Sc2ZrTe4 (No. 12) | r2SCAN+rVV10 | ε″ (interband, 3 eV) 10 | ε″ (interband, 5 eV) 8.2
TlGaGeTe3 (No. 63) | r2SCAN+rVV10 | ε″ (interband, 0.5 eV) 0.06 | ε″ (interband, 0.75 eV) 2.9 | ε″ (interband, 1 eV) 5.6 | ε″ (interband, 1.25 eV) 3.8 | ε″ (interband, 1.5 eV) 4.6 | ε″ (interband, 2 eV) 18
Ba2Pd3Ga (No. 63) | r²SCAN | ε″ (interband, 3 eV) 11 | ε″ (interband, 5 eV) 5.5
LaYTe2 (No. 166) | r2SCAN+rVV10 | ε″ (interband, 0.5 eV) 8.6 | ε″ (interband, 0.75 eV) 3.0 | ε″ (interband, 1 eV) 2.4 | ε″ (interband, 1.25 eV) 2.3 | ε″ (interband, 1.5 eV) 2.8 | ε″ (interband, 2 eV) 3.3
TlCrBr3 (Pm-3m) | r2SCAN+U+rVV10 | ε″ (interband, 3 eV) 0.24 | ε″ (interband, 5 eV) 6.1
RhSi2 (No. 64) | r²SCAN | ε″ (interband, 3 eV) 10 | ε″ (interband, 5 eV) 11
Sr2MgPt (Cmcm) | r²SCAN | ε″ (interband, 3 eV) 4.9 | ε″ (interband, 5 eV) 2.9
Ca2PtAl4Ge2 (No. 139) | r²SCAN | ε″ (interband, 0.5 eV) 24 | ε″ (interband, 0.75 eV) 16 | ε″ (interband, 1 eV) 12 | ε″ (interband, 1.25 eV) 7.7 | ε″ (interband, 1.5 eV) 7.2 | ε″ (interband, 2 eV) 15